{"formula": "GaPt6Fe", "sg": "P4/mmm, tetragonal", "xc": "r2SCAN", "product of resistivity and electron mean free path along the least favourable axis [×10⁻¹⁶ Ω m²]": 14.6}
{"formula": "Bi3Ca4Sr2F2", "sg": "I4/mmm, tetragonal", "xc": "r2SCAN+rVV10", "product of resistivity and electron mean free path along the least favourable axis [×10⁻¹⁶ Ω m²]": 191}
{"formula": "AlCrRu2", "sg": "P4/mmm, tetragonal", "xc": "r2SCAN", "product of resistivity and electron mean free path along the least favourable axis [×10⁻¹⁶ Ω m²]": 189}
{"formula": "Pd6ZrY", "sg": "P4/mmm, tetragonal", "xc": "r2SCAN", "product of resistivity and electron mean free path along the least favourable axis [×10⁻¹⁶ Ω m²]": 25.0}
{"formula": "Ti3ON", "sg": "R3c, rhombohedral", "xc": "r2SCAN", "product of resistivity and electron mean free path along the least favourable axis [×10⁻¹⁶ Ω m²]": 15.8}
{"formula": "PtCu2Au3", "sg": "C2/m", "xc": "r2SCAN", "product of resistivity and electron mean free path along the least favourable axis [×10⁻¹⁶ Ω m²]": 14.5}
{"formula": "RhTa2Ti2", "sg": "I4/mmm, tetragonal", "xc": "r2SCAN", "product of resistivity and electron mean free path along the least favourable axis [×10⁻¹⁶ Ω m²]": 22.5}
{"formula": "Al4AgLa", "sg": "C2/m, monoclinic", "xc": "r2SCAN", "product of resistivity and electron mean free path along the least favourable axis [×10⁻¹⁶ Ω m²]": 35.0}